Simulation summary

When Ge-site Sb (Sb_Ge) in Si3GeC4 (P-43m, cubic) (substituted fraction x = 1/4) is calculated with r2SCAN+rVV10 (remark: doubtful: it includes the strain energy of another functional's geometry), the substitutional energy is 3.33 eV.

When La-site Hf (Hf_La) in LaN3O6 (R3m, rhombohedral) (substituted fraction x = 1/5) is calculated with r²SCAN, the substitutional energy is 3.13 eV.

When O-site N (N_O) (next to 1 Hf and 1 Zr) in HfZr3O8 (I-42m, tetragonal) (substituted fraction x = 1/16) is calculated with PBE, the substitutional energy is 5.52 eV.

We ran PBE on Sn-site In (In_Sn) (site 1 of 3) in Sn3SiGe4 (Cm, monoclinic) (substituted fraction x = 1/12) and found that its substitutional energy is 0.31 eV.

When W-site Sb (Sb_W) (site 1 of 3) in W3MoSe7Te (Cm, monoclinic) (substituted fraction x = 1/6) is calculated with rev-vdW-DF2 (remark: doubtful: it includes the strain energy of another functional's geometry), the substitutional energy is 3.81 eV.

We ran PET-OMAD-S (machine-learned potential) on Ag-site Cd (Cd_Ag) in AgCuIn4 (I422, tetragonal) (substituted fraction x = 1/4) and found that its substitutional energy is 0.36 eV.

We ran PBEsol on Sb substituting for Sn in γ-SnF2 (P41212) (1 in 8) and found that its substitutional energy is 2.21 eV.

We ran PBE+D3(BJ) on Sn-site vanadium in SnPtS2Se2 (P3m1, trigonal) (substituted fraction x = 1/4) and found that its substitutional energy is -0.63 eV.

When Mn-site Co (Co_Mn) in sodium manganese dioxide (P2/c, monoclinic) (substituted fraction x = 1/8) is calculated with PBE, the substitutional energy is 2.33 eV.

We ran PBE on S substituting for Sb (next to 1 Cd and 3 Sn) in CdSnSb2 (R3m) (1 in 14) and found that its substitutional energy is 0.06 eV.

When Al-site Cd (Cd_Al) (next to 4 As) in Al4PAs3 (Pmm2, orthorhombic) (substituted fraction x = 1/16) is calculated with PBEsol+D3(BJ) (remark: doubtful: it includes the strain energy of another functional's geometry), the substitutional energy is 1.71 eV.

When O-site N (N_O) (site 1 of 4) in Ba3ZrSn2O9 (P4/mmm, tetragonal) (substituted fraction x = 1/18) is calculated with MACE-MPA-0 (machine-learned potential), the substitutional energy is 4.75 eV.